- Mn2PAs (Pmn21): MACE-MPA-0 (machine-learned potential) shear modulus (Hill average) 97.81 GPa, Young's modulus (Hill average) 228.4 GPa, Poisson's ratio (Hill average) 0.168, longitudinal speed of sound in a polycrystal 5.948 km/s, transverse speed of sound in a polycrystal 3.758 km/s, elastic Debye temperature 524.5 K
- Cd8Te3Se4S (Cm): SevenNet-l3i5 (machine-learned potential) shear modulus (Hill average) 12.21 GPa, Young's modulus (Hill average) 33.23 GPa, highest zone-centre vibration of the computed cell 224.5 cm⁻¹, energy of mixing from Cd2SeS and Cd2TeSe in the Pmc21 structure 8.474 meV/atom, Poisson's ratio (Hill average) 0.361, longitudinal speed of sound in a polycrystal 3.244 km/s
- CaMoO4 (P4/nbm): GGA-PBEsol shear modulus (Hill average) 32.19 GPa, Young's modulus (Hill average) 85.52 GPa, elastic constant C11 124.0 GPa, elastic constant C12 38.11 GPa, elastic constant C13 68.85 GPa, elastic constant C33 176.0 GPa; vs expt.: CaMoO4 (I41/a): Young's modulus = 103 GPa; CaMoO4 (powellite, I41/a): shear modulus = 39.9 GPa (single crystal, 298 K, isotropic average)
- SrCa2Zn8Ga (R-3m): PET-OMat-S (machine-learned potential) shear modulus (Hill average) 21.80 GPa, Young's modulus (Hill average) 56.66 GPa, elastic constant C11 77.04 GPa, elastic constant C12 39.68 GPa, elastic constant C13 31.99 GPa, elastic constant C33 65.81 GPa
- tetragonal Fe2TiTa5 (P-4m2, tetragonal): MACE-MPA-0 (machine-learned potential) shear modulus (Hill average) 47.40 GPa, Young's modulus (Hill average) 128.3 GPa, highest zone-centre vibration of the computed cell 142.8 cm⁻¹, energy of mixing from Ta3Fe and Ti3Fe in the Pm-3n structure -1.474 meV/atom, Poisson's ratio (Hill average) 0.353, longitudinal speed of sound in a polycrystal 3.881 km/s
- monoclinic Zr6N5O (C2/m, monoclinic): MACE-MPA-0 (machine-learned potential) shear modulus (Hill average) 109.7 GPa, Young's modulus (Hill average) 284.0 GPa, Poisson's ratio (Hill average) 0.294, longitudinal speed of sound in a polycrystal 7.285 km/s, transverse speed of sound in a polycrystal 3.933 km/s, elastic Debye temperature 565.3 K
- tetragonal AuYO (P4/nmm, tetragonal): MACE-MPA-0 (machine-learned potential) shear modulus (Hill average) 39.42 GPa, Young's modulus (Hill average) 104.0 GPa, elastic constant C11 162.7 GPa, elastic constant C12 60.09 GPa, elastic constant C13 74.53 GPa, elastic constant C33 125.6 GPa
- Ba4La4Sb3As (Amm2): PET-OMat-S (machine-learned potential) shear modulus (Hill average) 15.30 GPa, Young's modulus (Hill average) 39.14 GPa, highest zone-centre vibration of the computed cell 116.1 cm⁻¹, energy of mixing from BaLaSb and BaLaAs in the I4/mmm structure 5.193 meV/atom, Poisson's ratio (Hill average) 0.279, longitudinal speed of sound in a polycrystal 2.968 km/s